Computed values

* Sr₂Pd₃AgZn₄ (P-4m2): r2SCAN nearest neighbours (Pd–Zn) 2.53 Å, nearest neighbours (Ag–Zn) 2.59 Å, nearest neighbours (Sr–Zn) 3.37 Å
* MoSi2-type Ti₂Zn: r2SCAN colour CIELAB (L*) 81, colour CIELAB (a*) 0.00, colour CIELAB (b*) 6, colour CIELAB (C*) 6
* Ca₄CdF₁₀ (R-3m): r2SCAN mean Bader charge (Ca) 1.69 e, mean Bader charge (Cd) 1.53 e, mean Bader charge (F) -0.83 e
* Sc4Ni2CuAg (R-3m): r2SCAN volume 17 Å³ per atom
* KH₂SeI (Pmma): r²SCAN+rVV10 shifted to the HSE06 gap refractive index at long wavelengths 1.71, electronic permittivity 2.93, refractive index at 589 nm 1.75, birefringence at long wavelengths 0.140, birefringence at 589 nm 0.163, Abbe number 23
* ScHfNb₂C₄ (R3m): r2SCAN states at the Fermi level per eV per atom of its element (Sc 3d) 0.15, states at the Fermi level per eV per atom of its element (Hf 5d) 0.10, states at the Fermi level per eV per atom of its element (Nb 4d) 0.47, states at the Fermi level per eV per atom of its element (C 2p) 0.21
* SrFeF₄ (I4/mcm): r²SCAN+U gap slope with pressure -19.3 meV/GPa, calculated gap slope with log volume 1.34 eV, calculated least direct gap slope with log volume 1.41 eV, log moment slope with log volume 0.04, hydrostatic bulk modulus 69.4 GPa
* Nb₃Se₅Cl₇ (P2₁/m): r²SCAN+rVV10 mean Bader basin volume (Nb) 12.4 Å³, mean Bader basin volume (Se) 28.4 Å³, mean Bader basin volume (Cl) 27.5 Å³